With HSE06, we obtain for ScTlGeBr₆(112̄0) (P312) (7.0 Å thin film) a theoretical band gap of 4.03 eV.
With r²SCAN, we obtain for an atomically thin sheet of FeTa₂S₆ (C2/m) (2 layers thick) a theoretical band gap of 0.00 eV.